Computed values

According to DFT-PBEsol, an Al substitutional on Mg (Al(Mg)) in MgZnCl4 in P-4m2, no. 115 (1 in 4) (remark: doubtful: the moment doesn't fit the electron count, so bands are partly filled on this k-mesh) has a net spin moment of the cell of 0.778 μB and a largest spin moment on one atom of 0.587 μB. According to DFT-PBEsol, HfZrSe2Te2 in P2/m, no. 10 has a calculated gap between filled and empty levels of 0.000 eV.